First-principles data

- Fe₂Co₂Ge (iron cobalt germanide) (No. 166), (0001) surface, film 8.2 angstroms in thickness: PBEsol near-Fermi-level density of states (DOS, window half-width ≈ 0.2 eV) 0.484 states/eV per atom, spin polarization around the Fermi energy -19.08 %, largest on-site spin moment 2.891 Bohr magnetons
- TiHfTaSe₆ (titanium hafnium tantalum selenide) (No. 8), nanosheet, number of layers: 1: HSE06+D3(BJ) near-Fermi-level density of states (DOS, window half-width ≈ 0.2 eV) 0.290 states/eV per atom
- intermetallic Cu₂Al(001) (No. 141), film 11.1 angstroms in thickness: HISS near-Fermi-level density of states (DOS, window half-width ≈ 0.2 eV) 0.207 states/eV per atom
- intermetallic MgY₃Ir₂ (No. 123): HSE03 near-Fermi-level density of states (DOS, window half-width ≈ 0.2 eV) 0.511 states/eV per atom
- intermetallic Sr₂Au₃Al₆(101̄0) (No. 189), film 6.9 angstroms in thickness: HSE06 (remark: doubtful) near-Fermi-level density of states (DOS, window half-width ≈ 0.2 eV) 0.482 states/eV per atom
- intermetallic W₂Mo₅ (No. 139): r²SCAN+SOC (remark: doubtful) near-Fermi-level density of states (DOS, window half-width ≈ 0.2 eV) 0.478 states/eV per atom
- intermetallic Mg₅La₂Sc(100) (No. 139), film 12.5 angstroms in thickness: SCAN+rVV10 (remark: doubtful: the cell's symmetry or starting geometry may have kept it from a lower structure) near-Fermi-level density of states (DOS, window half-width ≈ 0.2 eV) 0.994 states/eV per atom
- intermetallic V₅W₂Cr (No. 139): HSE06 near-Fermi-level density of states (DOS, window half-width ≈ 0.2 eV) 0.880 states/eV per atom
- intermetallic Ag₂Cu (No. 129): LDA near-Fermi-level density of states (DOS, window half-width ≈ 0.2 eV) 0.278 states/eV per atom
- LaAu₃Ge (lanthanum gold germanide) (No. 8), (010) surface, film 6.5 angstroms in thickness: HSE06 near-Fermi-level density of states (DOS, window half-width ≈ 0.2 eV) 0.411 states/eV per atom
- FeCoGaSi (iron cobalt gallium silicide) (No. 216), (110) surface, film 5.9 angstroms in thickness: PBEsol near-Fermi-level density of states (DOS, window half-width ≈ 0.2 eV) 0.984 states/eV per atom
- intermetallic PdCu₈(100) (No. 139), film 11.5 angstroms in thickness: PBEsol (remark: doubtful) near-Fermi-level density of states (DOS, window half-width ≈ 0.2 eV) 0.341 states/eV per atom
- intermetallic Fe₄Co₃(100) (No. 139), film 7.0 angstroms in thickness: HSE06 (remark: doubtful: the cells may be in different spin or electronic states, so their differences needn't come from the stated change) near-Fermi-level density of states (DOS, window half-width ≈ 0.2 eV) 0.274 states/eV per atom, spin polarization around the Fermi energy -9.00 %, largest on-site spin moment 3.437 Bohr magnetons
- intermetallic Y₅Ag(101) (No. 123), film 13.6 angstroms in thickness: HSE06 near-Fermi-level density of states (DOS, window half-width ≈ 0.2 eV) 1.206 states/eV per atom
- MgRhSb (magnesium rhodium antimonide) (No. 216), (110) surface, film 6.6 angstroms in thickness: r²SCAN+SOC near-Fermi-level density of states (DOS, window half-width ≈ 0.2 eV) 0.517 states/eV per atom
- V₃AgS₆ (vanadium silver sulfide) (No. 148), (112̄0) surface, film 5.5 angstroms in thickness: vdW-DF-cx (remark: doubtful: the cells may differ in a second way, such as a distortion that only some of them made, so their differences needn't come from the stated change) near-Fermi-level density of states (DOS, window half-width ≈ 0.2 eV) 0.494 states/eV per atom
- intermetallic Pt₃CuAl₂ (No. 123): HSE06 near-Fermi-level density of states (DOS, window half-width ≈ 0.2 eV) 0.230 states/eV per atom
- intermetallic NiAgCu₂ (No. 166): r2SCAN near-Fermi-level density of states (DOS, window half-width ≈ 0.2 eV) 0.531 states/eV per atom, mean Fermi speed 5.530 10⁵ m/s, G_VRH 52.47 GPa, Young's modulus (Voigt–Reuss–Hill average) 141.2 GPa, second-order elastic constant C11 247.9 GPa, second-order elastic constant C12 117.5 GPa
- intermetallic SrPd₂Au₄(100) (No. 139), film 3.5 angstroms in thickness: HSE06 near-Fermi-level density of states (DOS, window half-width ≈ 0.2 eV) 0.209 states/eV per atom
- NiSbAs (No. 31): WC near-Fermi-level density of states (DOS, window half-width ≈ 0.2 eV) 0.419 states/eV per atom
- intermetallic RuCoCuAl(110) (No. 216), film 4.1 angstroms in thickness: PBEsol near-Fermi-level density of states (DOS, window half-width ≈ 0.2 eV) 1.004 states/eV per atom, spin polarization around the Fermi energy -43.73 %, largest on-site spin moment 1.587 Bohr magnetons
- MgYbGa4 (P-6m2): r²SCAN+SOC near-Fermi-level density of states (DOS, window half-width ≈ 0.2 eV) 0.881 states/eV per atom
- CrTi2MoN4 (P3m1), (11-20) surface, 4.2 Å film: HSE06 (remark: doubtful: the average over energy may be far from the value at the Fermi level itself, and can even change the other way) near-Fermi-level density of states (DOS, window half-width ≈ 0.2 eV) 0.306 states/eV per atom
- Ni₄ZnO₅ (nickel zinc oxide), slab model of the (001) surface, film thickness ~7 Å, {110}-oriented with respect to the parent cubic axes: PBEsol (remark: not the ground state) near-Fermi-level density of states (DOS, window half-width ≈ 0.2 eV) 0.646 states/eV per atom, spin polarization around the Fermi energy -26.76 %, largest on-site spin moment 1.278 Bohr magnetons